Simulation summary

Compound  System  Functional  Remark  log10 uptake rate on Mo(110) minus log10 uptake rate on Si3N4 at 150 °C  log10 uptake rate on Mo(110) minus log10 uptake rate on Si3N4 at 250 °C  log10 uptake rate on Mo(110) minus log10 uptake rate on Si3N4 at 350 °C
pristine Mo(110) compared with an amorphous Si3N4 surface carrying 4.3 NH2 and 4.3 NH groups per nm²  initial uptake of Mo(CO)6 after the inhibitor 1-hexyne (100 Pa; a full layer wherever it stays), under 10 Pa of precursor  transition-state theory on r2SCAN+rVV10 (no better than guessing on published processes)  this method missed its lab check on sticking probabilities; first steps on ideal surfaces, not a film's selectivity; one patch of a glass that a learned potential made; the slab has a lower form; this approach missed its lab check on selectivity; uptake on Mo(110) may be too low  -60.0  -49.1  -41.8